* rocksalt RbCl(001) surface in Fm$\bar{3}$m, #225, 16.3 Å slab: LDA ionization energy 6.2 eV
* rhombohedral Ga$_{2}$In$_{3}$As$_{5}$(11$\bar{2}$0) surface in R3m, #160, 8.4 Å slab: LDA ionization energy 5.1 eV
* rhombohedral LiMgH$_{3}$(11$\bar{2}$0) surface in R3c, #161, 9.9 Å slab: revPBE ionization energy 5.4 eV
* 4H-SiC(10$\bar{1}$0) surface, slab thickness 5.4 Å, H-passivated: HSE06@PBE ionization energy 5.7 eV